Relaxed structures from a DFT study of interstitial Ni at the Si core of the basal 90° Shockley partial in SiC (P63mc)

They can include metastable forms and reference structures, such as a clean host or a free molecule. Learned potentials proposed many of the starting structures, and made any amorphous part.

The defect in the dipole's cell (C448NiSi448), relaxed in r2SCAN:
897
Lattice="19.5304 -20.1947 -1.4829 17.7455 20.1947 1.5496 0 0 12.3107" pbc="T T T"
C 7.014 -2.982 -0.081
C 27.981 -2.706 -0.071
Si 5.338 -2.254 -0.098
C 19.123 -17.962 -0.015
Si 20.918 -17.341 -0.021
C 15.725 -15.376 0.008
C 20.995 -15.447 -0.001
Si 17.49 -14.774 0.007
Si 22.785 -14.826 0.002
C 17.512 -12.889 0.022
C 22.818 -12.921 0.025
Si 15.743 -12.268 0.023
Si 21.046 -12.285 0.025
Si 26.39 -12.315 0.046
C 10.427 -10.42 0.026
C 15.736 -10.39 0.037
C 21.049 -10.391 0.041
Si 13.961 -9.777 0.037
Si 19.269 -9.758 0.043
Si 24.611 -9.756 0.047
C 8.646 -7.956 0.006
Si 10.417 -7.359 0.039
C 31.798 -5.295 0.043
Si 6.935 -4.855 -0.03
Si 28.122 -4.623 0.015
C 33.767 -2.799 0.001
Si 31.996 -2.158 -0.003
Si 26.1 -2.109 0.047
C 26.395 -10.398 0.05
C 13.936 -7.899 0.053
C 19.241 -7.863 0.058
C 24.597 -7.845 0.058
C 29.967 -7.819 0.052
Si 15.69 -7.257 0.06
Si 21.011 -7.233 0.061
Si 26.377 -7.197 0.059
C 10.409 -5.51 0.063
C 15.637 -5.374 0.082
C 20.952 -5.342 0.077
C 26.338 -5.29 0.063
Si 12.135 -4.819 0.084
Si 17.383 -4.726 0.084
Si 22.718 -4.699 0.079
C 12.081 -2.934 0.13
C 17.268 -2.834 0.104
C 22.596 -2.803 0.099
Si 15.474 -2.217 0.118
Si 20.773 -2.187 0.1
C 15.25 -0.332 0.145
C 20.562 -0.303 0.118
Si 18.759 0.324 0.116
Si 23.977 0.363 0.122
Si 10.319 -2.408 0.157
C 25.718 -0.248 0.157
Si 13.425 0.28 0.194
C 9.897 -0.574 0.454
Ni 30.227 -0.915 1.03
C 8.311 -0.559 1.104
Si 7.891 -2.393 1.444
C 2.941 -0.317 1.424
C 28.323 -0.187 1.428
Si 4.767 0.293 1.373
C 4.947 2.184 1.437
Si 6.785 2.768 1.442
Si 18.281 -17.317 1.533
C 23.665 -15.47 1.538
C 18.349 -15.427 1.544
Si 14.852 -14.752 1.549
Si 20.126 -14.804 1.544
Si 7.765 -7.353 1.539
C 7.779 -5.497 1.523
C 4.443 -2.877 1.453
Si 2.721 -2.213 1.46
Si 34.69 -2.176 1.548
Si 28.577 -2.059 1.547
C 34.906 -0.28 1.526
Si 36.706 0.341 1.52
C 31.673 2.422 1.546
Si 28.183 2.983 1.528
Si 33.431 2.95 1.546
C 6.825 4.677 1.497
C 28.186 4.841 1.548
Si 10.428 10.443 1.544
C 15.799 12.315 1.534
C 21.1 12.282 1.536
Si 17.584 12.935 1.531
Si 22.872 12.884 1.536
Si 12.235 12.992 1.536
C 17.646 14.828 1.512
C 22.91 14.761 1.514
Si 14.096 15.498 1.513
Si 19.438 15.453 1.506
C 19.563 17.351 1.478
Si 17.821 17.999 1.483
C 14.864 -12.876 1.562
C 20.158 -12.907 1.562
C 25.491 -12.946 1.579
Si 13.093 -12.269 1.561
Si 18.391 -12.273 1.565
Si 23.714 -12.297 1.57
C 13.086 -10.404 1.572
C 18.388 -10.387 1.58
C 23.72 -10.394 1.584
Si 11.311 -9.808 1.568
Si 16.612 -9.761 1.58
Si 21.937 -9.757 1.584
Si 27.288 -9.748 1.592
C 11.298 -7.947 1.578
C 16.582 -7.872 1.597
C 21.915 -7.854 1.598
C 27.286 -7.821 1.596
Si 13.049 -7.298 1.594
Si 18.344 -7.242 1.601
Si 23.692 -7.219 1.6
Si 29.072 -7.162 1.587
C 13.014 -5.424 1.619
C 18.284 -5.355 1.619
C 23.642 -5.319 1.615
C 29.063 -5.219 1.574
Si 9.54 -4.919 1.603
Si 14.745 -4.751 1.626
Si 20.041 -4.715 1.621
Si 25.419 -4.665 1.616
Si 30.894 -4.582 1.567
C 19.92 -2.822 1.639
C 25.314 -2.756 1.644
C 31.099 -2.685 1.552
Si 18.114 -2.201 1.644
Si 23.456 -2.163 1.644
Si 26.592 0.436 1.648
C 10.511 2.086 1.649
C 15.936 2.204 1.643
C 21.247 2.227 1.629
C 26.461 2.315 1.595
Si 12.304 2.772 1.645
Si 17.698 2.839 1.63
Si 22.986 2.872 1.622
C 12.238 4.675 1.602
C 17.614 4.728 1.603
C 22.923 4.756 1.598
Si 8.631 5.289 1.562
Si 14.021 5.335 1.599
Si 19.379 5.365 1.597
Si 24.668 5.42 1.588
Si 29.951 5.451 1.554
C 8.638 7.221 1.555
C 13.992 7.243 1.576
C 19.339 7.258 1.577
C 24.645 7.291 1.575
C 29.954 7.32 1.568
Si 12.204 7.869 1.569
Si 17.558 7.882 1.574
Si 22.87 7.889 1.574
Si 28.18 7.917 1.567
C 12.205 9.784 1.551
C 17.55 9.773 1.556
C 22.857 9.762 1.561
Si 15.776 10.412 1.552
Si 21.089 10.395 1.555
Si 26.396 10.376 1.566
C 9.557 -3.089 1.667
C 14.646 -2.858 1.655
Si 12.863 -2.259 1.678
C 17.912 -0.315 1.657
C 23.21 -0.283 1.686
Si 16.1 0.311 1.674
Si 21.409 0.336 1.662
Si 31.576 0.598 1.719
C 12.575 -0.376 1.761
Si 10.705 0.186 1.892
Si 7.496 0.207 2.752
Si 29.401 0.569 2.775
C 5.625 -0.36 2.883
Si 6.935 -4.855 3.047
C 7.014 -2.981 2.996
Si 5.337 -2.254 2.98
Si 2.088 0.323 2.974
C 7.69 2.105 2.972
C 2.255 2.216 2.996
C 29.05 2.388 3.045
Si 4.067 2.828 2.985
Si 5.936 5.333 3.038
C 20.291 14.807 3.049
Si 22.072 15.421 3.045
Si 16.781 15.471 3.049
C 16.912 17.368 3.029
C 19.131 -17.962 3.07
Si 20.922 -17.34 3.06
C 15.704 -15.412 3.083
C 20.997 -15.447 3.08
Si 17.477 -14.792 3.085
Si 22.786 -14.825 3.082
C 17.505 -12.9 3.1
C 22.819 -12.921 3.105
Si 15.741 -12.267 3.103
Si 21.046 -12.284 3.105
Si 26.39 -12.314 3.124
C 10.426 -10.418 3.103
C 15.736 -10.39 3.117
C 21.05 -10.39 3.12
C 26.396 -10.397 3.128
Si 13.961 -9.777 3.115
Si 19.27 -9.757 3.122
Si 24.613 -9.754 3.125
C 8.645 -7.955 3.084
C 13.936 -7.899 3.131
C 19.242 -7.862 3.138
C 24.601 -7.841 3.136
C 29.969 -7.817 3.126
Si 10.417 -7.359 3.116
Si 15.69 -7.257 3.139
Si 21.012 -7.233 3.14
Si 26.382 -7.193 3.138
C 10.409 -5.51 3.14
C 31.804 -5.288 3.097
Si 28.143 -4.624 3.136
C 33.78 -2.803 3.101
Si 32.022 -2.119 3.083
C 32.416 -0.239 3.129
Si 34.146 0.366 3.099
C 34.253 2.263 3.084
Si 9.547 2.694 3.14
Si 25.597 2.934 3.139
Si 30.801 3.006 3.085
C 9.531 4.628 3.119
C 14.935 4.713 3.144
C 20.276 4.736 3.139
C 25.559 4.804 3.118
C 30.827 4.858 3.101
Si 11.322 5.3 3.131
Si 16.709 5.356 3.137
Si 22.032 5.378 3.133
Si 27.309 5.452 3.092
C 11.311 7.224 3.109
C 16.67 7.255 3.116
C 21.996 7.263 3.115
C 27.298 7.316 3.103
Si 9.532 7.868 3.094
Si 14.884 7.878 3.112
Si 20.22 7.882 3.113
Si 25.523 7.905 3.109
C 9.535 9.791 3.083
C 14.881 9.778 3.093
C 20.207 9.766 3.096
C 25.511 9.766 3.105
Si 13.103 10.425 3.087
Si 18.438 10.405 3.092
Si 23.738 10.381 3.097
C 13.124 12.339 3.071
C 18.458 12.301 3.073
C 23.739 12.255 3.08
Si 20.235 12.918 3.071
Si 14.918 12.953 3.069
C 14.976 14.85 3.052
C 15.636 -5.374 3.16
C 20.953 -5.342 3.156
C 26.352 -5.281 3.15
Si 12.134 -4.819 3.162
Si 17.382 -4.727 3.162
Si 22.72 -4.699 3.16
C 12.081 -2.934 3.208
C 17.267 -2.835 3.182
C 22.599 -2.805 3.182
C 28.042 -2.695 3.181
Si 10.319 -2.408 3.234
Si 15.473 -2.218 3.196
Si 20.776 -2.19 3.179
Si 26.17 -2.101 3.215
C 15.249 -0.332 3.222
C 20.569 -0.306 3.195
Si 18.763 0.323 3.193
Si 24.087 0.372 3.217
C 13.244 2.173 3.196
C 18.603 2.216 3.171
C 23.881 2.254 3.16
Si 15.017 2.821 3.177
Si 20.356 2.85 3.163
C 25.952 -0.216 3.277
Si 13.424 0.28 3.272
C 9.897 -0.574 3.531
C 8.311 -0.559 4.182
C 29.727 -0.219 4.429
C 4.444 -2.877 4.532
Si 7.891 -2.393 4.522
Si 2.722 -2.213 4.539
C 2.942 -0.317 4.505
Si 4.768 0.293 4.452
C 4.947 2.184 4.516
Si 6.785 2.768 4.521
C 18.025 19.897 4.544
Si 18.264 -17.327 4.608
C 23.666 -15.47 4.617
C 18.339 -15.436 4.621
Si 14.841 -14.77 4.623
Si 20.12 -14.809 4.621
C 14.86 -12.889 4.638
C 20.155 -12.91 4.639
Si 13.093 -12.268 4.64
Si 18.387 -12.279 4.642
Si 23.715 -12.296 4.649
Si 11.311 -9.809 4.646
Si 7.765 -7.354 4.617
C 7.779 -5.497 4.601
Si 30.929 -4.654 4.643
C 31.017 -2.757 4.618
Si 34.703 -2.179 4.632
Si 29.227 -2.062 4.583
C 34.953 -0.285 4.637
Si 36.73 0.338 4.619
Si 31.507 0.387 4.599
C 31.615 2.289 4.609
Si 33.39 2.896 4.62
Si 28.189 3.004 4.599
C 6.826 4.677 4.575
C 28.191 4.858 4.621
Si 8.631 5.289 4.64
Si 29.953 5.464 4.638
C 8.638 7.221 4.633
C 24.647 7.288 4.648
C 29.955 7.329 4.65
Si 12.204 7.87 4.646
Si 22.872 7.888 4.65
Si 28.179 7.919 4.644
C 12.205 9.784 4.627
C 17.55 9.773 4.634
C 22.857 9.761 4.638
Si 10.428 10.444 4.619
Si 15.776 10.412 4.628
Si 21.09 10.394 4.632
Si 26.396 10.377 4.643
C 15.799 12.315 4.61
C 21.1 12.281 4.613
Si 17.585 12.934 4.608
Si 22.871 12.884 4.614
Si 12.236 12.996 4.601
C 17.647 14.826 4.59
C 22.909 14.761 4.592
Si 14.103 15.5 4.589
Si 19.439 15.453 4.584
C 19.566 17.35 4.557
Si 17.826 17.999 4.564
C 25.491 -12.945 4.657
C 13.087 -10.403 4.651
C 18.387 -10.391 4.657
C 23.722 -10.392 4.662
Si 16.611 -9.762 4.659
Si 21.939 -9.756 4.662
Si 27.289 -9.748 4.671
C 11.298 -7.947 4.656
C 16.582 -7.873 4.675
C 21.918 -7.853 4.676
C 27.29 -7.822 4.674
Si 13.049 -7.298 4.671
Si 18.344 -7.242 4.679
Si 23.696 -7.216 4.678
Si 29.078 -7.175 4.669
C 13.013 -5.425 4.696
C 18.283 -5.355 4.697
C 23.647 -5.317 4.694
C 29.09 -5.246 4.66
Si 9.54 -4.919 4.681
Si 14.745 -4.751 4.703
Si 20.04 -4.715 4.698
Si 25.423 -4.656 4.698
C 9.557 -3.089 4.745
C 14.644 -2.859 4.732
C 19.919 -2.823 4.715
C 25.308 -2.753 4.737
Si 18.113 -2.201 4.72
Si 23.464 -2.164 4.726
C 17.912 -0.316 4.732
C 23.246 -0.282 4.745
Si 21.427 0.337 4.725
C 10.511 2.086 4.726
C 15.936 2.204 4.72
C 21.254 2.227 4.702
C 26.452 2.376 4.691
Si 12.304 2.772 4.722
Si 17.698 2.839 4.706
Si 22.995 2.87 4.697
C 12.238 4.675 4.679
C 17.614 4.728 4.68
C 22.926 4.754 4.671
Si 14.021 5.335 4.677
Si 19.379 5.365 4.674
Si 24.672 5.415 4.657
C 13.992 7.244 4.654
C 19.339 7.258 4.654
Si 17.558 7.882 4.652
Si 12.863 -2.259 4.756
C 12.574 -0.376 4.838
Si 16.1 0.311 4.751
Si 26.678 0.533 4.903
Si 10.704 0.186 4.97
Si 7.496 0.207 5.83
Si 28.867 0.54 5.881
C 5.626 -0.36 5.962
C 7.691 2.105 6.05
C 19.116 -17.967 6.145
Si 20.913 -17.344 6.137
Si 6.935 -4.855 6.125
C 7.015 -2.982 6.074
Si 5.338 -2.255 6.058
C 0.292 -0.301 6.088
C 32.287 -0.262 6.144
Si 2.093 0.322 6.059
C 2.257 2.215 6.077
C 29.027 2.388 6.124
Si 4.068 2.827 6.065
Si 30.782 2.949 6.149
Si 5.937 5.333 6.116
C 13.123 12.34 6.145
Si 20.234 12.918 6.148
Si 14.919 12.951 6.146
C 14.978 14.845 6.13
C 20.291 14.806 6.128
Si 22.072 15.421 6.123
Si 16.784 15.467 6.127
C 16.921 17.363 6.112
C 15.696 -15.421 6.159
C 20.992 -15.45 6.156
Si 17.469 -14.798 6.162
Si 22.783 -14.827 6.159
C 17.502 -12.905 6.177
C 22.817 -12.922 6.182
Si 15.738 -12.274 6.18
Si 21.044 -12.286 6.182
Si 26.391 -12.314 6.202
C 10.427 -10.42 6.181
C 15.734 -10.395 6.194
C 21.049 -10.391 6.197
C 26.397 -10.397 6.206
Si 13.961 -9.778 6.193
Si 19.269 -9.759 6.199
Si 24.617 -9.749 6.203
C 8.646 -7.956 6.161
C 13.936 -7.9 6.209
C 19.242 -7.863 6.215
C 24.609 -7.832 6.214
C 29.972 -7.826 6.208
Si 10.417 -7.359 6.194
Si 15.69 -7.258 6.216
Si 21.013 -7.232 6.217
Si 26.394 -7.18 6.215
C 10.409 -5.51 6.218
C 15.635 -5.374 6.238
C 20.954 -5.341 6.233
C 26.375 -5.257 6.224
C 31.812 -5.313 6.188
Si 12.134 -4.819 6.239
Si 17.381 -4.727 6.239
Si 22.721 -4.697 6.236
Si 28.176 -4.577 6.191
C 33.749 -2.808 6.166
C 28.173 -2.601 6.158
Si 31.979 -2.149 6.16
Si 34.077 0.353 6.154
C 18.604 2.216 6.246
C 34.226 2.246 6.159
C 23.873 2.255 6.241
Si 9.548 2.694 6.218
Si 20.356 2.85 6.237
Si 25.58 2.96 6.225
C 9.531 4.628 6.196
C 14.935 4.713 6.221
C 20.276 4.736 6.214
C 25.551 4.822 6.2
C 30.821 4.822 6.168
Si 11.322 5.3 6.209
Si 16.709 5.356 6.214
Si 22.033 5.378 6.207
Si 27.307 5.457 6.168
C 11.312 7.224 6.187
C 16.671 7.255 6.193
C 21.997 7.264 6.191
C 27.297 7.319 6.18
Si 9.532 7.868 6.172
Si 14.884 7.878 6.189
Si 20.22 7.882 6.19
Si 25.521 7.905 6.185
C 9.536 9.792 6.16
C 14.881 9.778 6.17
C 20.207 9.766 6.174
C 25.511 9.767 6.181
Si 13.103 10.425 6.162
Si 18.438 10.405 6.169
Si 23.738 10.382 6.174
C 18.457 12.3 6.151
C 23.738 12.255 6.158
C 12.081 -2.934 6.285
C 17.265 -2.835 6.258
C 22.597 -2.803 6.256
Si 10.319 -2.408 6.312
Si 15.472 -2.217 6.272
Si 20.776 -2.189 6.254
Si 26.217 -2.079 6.262
C 15.248 -0.332 6.298
C 20.573 -0.305 6.26
Si 13.423 0.28 6.349
Si 18.764 0.324 6.263
Si 24.055 0.365 6.307
C 13.244 2.173 6.273
Si 15.017 2.821 6.254
C 25.852 -0.222 6.391
C 9.897 -0.574 6.609
C 8.312 -0.559 7.26
C 29.63 -0.196 7.479
Si 4.769 0.293 7.532
C 4.445 -2.877 7.61
Si 7.892 -2.393 7.6
Si 2.724 -2.214 7.618
C 2.944 -0.318 7.588
Si 31.42 0.387 7.637
C 4.948 2.184 7.595
Si 6.785 2.768 7.599
C 19.568 17.348 7.637
Si 17.828 17.997 7.645
Si 18.252 -17.33 7.684
C 23.664 -15.471 7.693
C 18.334 -15.438 7.698
Si 14.836 -14.776 7.7
Si 20.116 -14.811 7.698
C 14.858 -12.893 7.715
C 20.153 -12.912 7.716
C 25.49 -12.946 7.733
Si 13.092 -12.272 7.715
Si 18.385 -12.281 7.719
Si 23.714 -12.296 7.725
C 13.086 -10.406 7.728
C 18.386 -10.393 7.734
C 23.723 -10.39 7.738
Si 11.311 -9.81 7.724
Si 16.611 -9.763 7.735
Si 21.939 -9.756 7.738
Si 27.289 -9.748 7.747
C 11.298 -7.948 7.734
Si 7.765 -7.354 7.694
Si 13.049 -7.298 7.749
Si 29.076 -7.171 7.744
C 7.779 -5.498 7.678
C 29.087 -5.237 7.732
Si 30.922 -4.659 7.726
C 31 -2.758 7.702
Si 34.676 -2.182 7.705
Si 29.207 -2.052 7.667
C 34.898 -0.288 7.699
Si 36.699 0.336 7.689
C 31.596 2.277 7.684
Si 33.37 2.886 7.695
Si 28.173 3.01 7.681
C 6.826 4.677 7.653
C 22.922 4.758 7.749
C 28.184 4.86 7.7
Si 8.631 5.289 7.717
Si 24.665 5.428 7.735
Si 29.953 5.449 7.709
C 8.638 7.221 7.71
C 13.993 7.243 7.731
C 19.34 7.258 7.732
C 24.643 7.297 7.726
C 29.956 7.319 7.724
Si 12.205 7.869 7.723
Si 17.559 7.882 7.729
Si 22.869 7.891 7.727
Si 28.18 7.917 7.722
C 12.207 9.782 7.705
C 17.55 9.773 7.711
C 22.856 9.763 7.715
Si 10.429 10.44 7.699
Si 15.776 10.411 7.706
Si 21.089 10.395 7.71
Si 26.396 10.375 7.72
C 15.799 12.313 7.689
C 21.099 12.282 7.691
Si 17.584 12.933 7.687
Si 22.871 12.884 7.692
Si 12.241 12.979 7.686
C 17.647 14.825 7.67
C 22.909 14.761 7.67
Si 14.103 15.489 7.667
Si 19.439 15.451 7.663
C 16.581 -7.874 7.752
C 21.92 -7.852 7.753
C 27.291 -7.82 7.751
Si 18.343 -7.242 7.755
Si 23.698 -7.213 7.755
C 13.013 -5.425 7.774
C 18.282 -5.355 7.773
C 23.652 -5.313 7.768
Si 9.54 -4.919 7.758
Si 14.745 -4.751 7.781
Si 20.038 -4.715 7.774
Si 25.432 -4.651 7.769
C 9.558 -3.089 7.822
C 14.645 -2.858 7.811
C 19.913 -2.822 7.788
C 25.335 -2.752 7.79
Si 12.863 -2.259 7.834
Si 18.11 -2.201 7.795
Si 23.466 -2.161 7.793
C 17.91 -0.315 7.804
C 23.2 -0.283 7.823
Si 16.099 0.311 7.826
Si 21.404 0.337 7.803
C 10.512 2.086 7.804
C 15.935 2.204 7.796
C 21.245 2.228 7.779
C 26.433 2.383 7.771
Si 12.304 2.772 7.8
Si 17.698 2.839 7.782
Si 22.984 2.874 7.773
C 12.238 4.675 7.757
C 17.614 4.728 7.757
Si 14.021 5.335 7.754
Si 19.379 5.365 7.75
C 12.575 -0.376 7.916
Si 10.705 0.186 8.047
Si 26.613 0.535 7.989
Si 7.498 0.207 8.908
C 5.628 -0.361 9.04
Si 28.813 0.533 8.976
Si 5.339 -2.255 9.136
Si 2.081 0.322 9.134
C 7.691 2.105 9.127
Si 4.065 2.826 9.141
C 19.113 -17.965 9.219
Si 20.911 -17.344 9.212
C 15.693 -15.421 9.238
C 20.992 -15.45 9.232
Si 17.469 -14.797 9.24
Si 22.783 -14.827 9.235
C 8.646 -7.956 9.239
Si 6.935 -4.855 9.203
C 7.015 -2.982 9.152
C 33.735 -2.806 9.246
C 28.156 -2.608 9.238
Si 31.959 -2.151 9.238
C 32.224 -0.26 9.203
Si 34.031 0.353 9.224
C 2.251 2.214 9.152
C 34.211 2.243 9.234
C 29.009 2.381 9.206
Si 30.768 2.94 9.225
C 30.815 4.814 9.245
Si 5.936 5.333 9.193
Si 27.303 5.458 9.247
Si 9.532 7.867 9.25
C 9.536 9.789 9.238
C 14.882 9.775 9.249
Si 13.105 10.42 9.242
Si 18.438 10.405 9.247
C 13.126 12.331 9.227
C 18.457 12.3 9.229
C 23.738 12.255 9.236
Si 14.919 12.948 9.226
Si 20.234 12.917 9.227
C 14.976 14.845 9.21
C 20.291 14.806 9.206
Si 22.073 15.42 9.201
Si 16.781 15.468 9.205
C 16.903 17.366 9.186
C 17.501 -12.904 9.256
C 22.817 -12.922 9.258
Si 15.738 -12.273 9.256
Si 21.044 -12.286 9.257
Si 26.39 -12.315 9.279
C 10.427 -10.421 9.26
C 15.734 -10.394 9.271
C 21.049 -10.391 9.273
C 26.397 -10.398 9.283
Si 13.96 -9.778 9.27
Si 19.269 -9.758 9.274
Si 24.616 -9.751 9.28
C 13.936 -7.9 9.286
C 19.241 -7.863 9.29
C 24.606 -7.834 9.291
C 29.97 -7.827 9.283
Si 10.417 -7.359 9.272
Si 15.69 -7.257 9.293
Si 21.011 -7.233 9.293
Si 26.391 -7.183 9.292
C 10.409 -5.51 9.296
C 15.636 -5.374 9.315
C 20.951 -5.342 9.308
C 26.369 -5.263 9.299
C 31.808 -5.317 9.267
Si 12.134 -4.819 9.317
Si 17.382 -4.726 9.316
Si 22.716 -4.699 9.308
Si 28.167 -4.58 9.266
C 17.267 -2.834 9.336
C 22.585 -2.806 9.318
Si 20.767 -2.188 9.325
Si 26.195 -2.087 9.332
C 20.551 -0.304 9.336
Si 18.754 0.324 9.341
C 18.599 2.217 9.324
C 23.856 2.258 9.317
Si 9.548 2.694 9.296
Si 15.018 2.821 9.332
Si 20.351 2.852 9.315
Si 25.558 2.976 9.299
C 9.531 4.628 9.274
C 14.936 4.713 9.299
C 20.275 4.738 9.293
C 25.544 4.833 9.275
Si 11.323 5.3 9.287
Si 16.71 5.355 9.292
Si 22.031 5.38 9.286
C 11.312 7.224 9.265
C 16.672 7.254 9.271
C 21.997 7.265 9.27
C 27.296 7.32 9.258
Si 14.885 7.876 9.267
Si 20.22 7.883 9.268
Si 25.52 7.905 9.265
C 20.207 9.766 9.252
C 25.51 9.767 9.26
Si 23.737 10.382 9.252
C 12.081 -2.934 9.363
Si 10.319 -2.408 9.39
Si 15.473 -2.217 9.35
C 15.251 -0.332 9.376
Si 13.425 0.281 9.427
Si 24.006 0.365 9.375
C 13.245 2.173 9.351
C 25.787 -0.233 9.452
C 9.898 -0.574 9.687
C 8.312 -0.56 10.338
C 29.591 -0.218 10.576
Si 4.768 0.293 10.607
C 4.443 -2.877 10.686
Si 7.892 -2.393 10.678
Si 2.721 -2.213 10.693
C 2.942 -0.318 10.659
Si 31.384 0.393 10.729
C 4.947 2.184 10.671
Si 6.785 2.768 10.676
C 6.825 4.677 10.73
C 17.645 14.827 10.747
C 22.91 14.761 10.748
Si 14.097 15.489 10.746
Si 19.437 15.453 10.74
C 19.563 17.351 10.712
Si 17.82 17.998 10.718
C 18.012 19.895 10.71
Si 18.263 -17.325 10.76
C 23.664 -15.471 10.77
C 18.34 -15.433 10.775
Si 14.841 -14.768 10.78
Si 20.121 -14.808 10.774
C 14.859 -12.888 10.793
C 20.156 -12.91 10.793
C 25.49 -12.946 10.811
Si 13.091 -12.271 10.793
Si 18.389 -12.275 10.794
Si 23.714 -12.297 10.802
C 13.086 -10.405 10.806
C 18.388 -10.389 10.81
C 23.721 -10.393 10.814
Si 11.311 -9.809 10.801
Si 16.611 -9.761 10.812
Si 21.937 -9.758 10.815
Si 27.288 -9.75 10.825
C 11.298 -7.947 10.811
C 16.582 -7.873 10.829
C 21.914 -7.856 10.829
C 27.287 -7.824 10.829
Si 7.766 -7.354 10.772
Si 13.049 -7.298 10.827
Si 18.344 -7.242 10.833
Si 23.691 -7.22 10.832
Si 29.073 -7.176 10.818
C 7.779 -5.498 10.756
C 23.637 -5.323 10.843
C 29.078 -5.248 10.805
Si 9.54 -4.919 10.836
Si 25.41 -4.667 10.837
Si 30.916 -4.663 10.805
C 25.27 -2.773 10.833
C 30.994 -2.769 10.784
Si 34.68 -2.179 10.777
Si 29.185 -2.075 10.766
C 34.857 -0.281 10.778
Si 36.68 0.339 10.766
C 31.588 2.277 10.762
C 26.409 2.404 10.833
Si 33.366 2.886 10.773
Si 28.161 3.01 10.759
C 12.238 4.675 10.835
C 17.614 4.728 10.836
C 22.92 4.759 10.829
C 28.182 4.859 10.78
Si 8.631 5.289 10.795
Si 14.021 5.335 10.832
Si 19.379 5.365 10.83
Si 24.666 5.423 10.82
Si 29.951 5.449 10.786
C 8.638 7.221 10.788
C 13.993 7.243 10.809
C 19.34 7.258 10.81
C 24.644 7.293 10.808
C 29.955 7.318 10.801
Si 12.205 7.868 10.802
Si 17.559 7.881 10.807
Si 22.87 7.89 10.807
Si 28.18 7.915 10.8
C 12.206 9.782 10.784
C 17.55 9.773 10.79
C 22.856 9.762 10.794
Si 10.428 10.439 10.776
Si 15.775 10.411 10.785
Si 21.089 10.395 10.788
Si 26.396 10.375 10.799
C 15.799 12.313 10.768
C 21.1 12.281 10.769
Si 17.584 12.934 10.765
Si 22.871 12.884 10.77
Si 12.239 12.977 10.764
C 13.014 -5.424 10.852
C 18.283 -5.354 10.851
Si 14.745 -4.751 10.859
Si 20.04 -4.714 10.852
C 9.558 -3.089 10.9
C 14.646 -2.858 10.888
C 19.919 -2.821 10.869
Si 12.864 -2.259 10.911
Si 18.113 -2.2 10.875
Si 23.433 -2.163 10.856
C 17.911 -0.314 10.888
C 23.159 -0.285 10.892
Si 16.1 0.311 10.906
Si 21.383 0.337 10.878
C 10.512 2.086 10.882
C 15.935 2.204 10.876
C 21.238 2.229 10.858
Si 12.304 2.772 10.878
Si 17.698 2.839 10.862
Si 22.978 2.876 10.853
C 12.576 -0.376 10.994
Si 26.536 0.547 10.999
Si 10.705 0.186 11.125
Si 7.497 0.207 11.985
Si 28.666 0.551 11.992
C 5.626 -0.36 12.116
Si 2.084 0.323 12.205
C 7.691 2.105 12.205
C 2.253 2.215 12.227
Si 4.065 2.827 12.217
C 32.157 -0.232 12.325
Si 34.015 0.37 12.325
C 34.221 2.256 12.313
C 29.018 2.363 12.283
Si 30.781 2.945 12.303
C 30.815 4.819 12.323
Si 5.936 5.333 12.27
Si 27.305 5.452 12.331
C 11.312 7.224 12.343
C 16.671 7.254 12.349
C 21.996 7.264 12.349
C 27.297 7.315 12.338
Si 9.532 7.868 12.328
Si 14.884 7.877 12.345
Si 20.22 7.882 12.346
Si 25.521 7.904 12.344
C 9.535 9.791 12.316
C 14.881 9.777 12.327
C 20.207 9.766 12.33
C 25.511 9.766 12.338
Si 13.103 10.424 12.322
Si 18.438 10.405 12.325
Si 23.738 10.381 12.33
C 13.122 12.338 12.309
C 18.458 12.301 12.306
C 23.739 12.255 12.313
Si 20.235 12.918 12.304
Si 14.917 12.951 12.304
C 14.973 14.847 12.288
C 20.291 14.807 12.283
Si 22.072 15.421 12.278
Si 16.778 15.471 12.282
C 16.905 17.37 12.258
C 13.245 2.173 12.429
C 18.6 2.216 12.404
C 23.855 2.257 12.395
Si 9.548 2.694 12.373
Si 15.018 2.821 12.411
Si 20.352 2.851 12.396
Si 25.57 2.953 12.384
C 9.531 4.628 12.352
C 14.935 4.713 12.377
C 20.275 4.737 12.373
C 25.548 4.817 12.363
Si 11.322 5.3 12.365
Si 16.709 5.356 12.371
Si 22.031 5.379 12.367
C 18.02 19.895 13.774
